[DFT-HSE06] Ge, C interstitial defect, at the measured lattice, charge +1, spin 1/2, about C2v symmetry, nucleus: Ge with 1 C at 1.86 Å and 2 Ge at 2.39 Å, 1.86 Å from the atom with the most spin (remark: the isotropic part lacks core polarization): isotropic ⁷³Ge hyperfine constant = 15.3 MHz, ⁷³Ge dipolar hyperfine constant T (A∥ = a_iso + 2T) = 0.37 MHz